DFT results

When *HCHO → *CH2 + *O over Ru(10-11) is calculated with optB88-vdW//rev-vdW-DF2 (remark: the same calculation in rev-vdW-DF2 missed its lab check), the activation barrier from the adsorbed reactant is 0.65 eV and the energy of the transition state relative to the gas-phase reactant is -1.20 eV.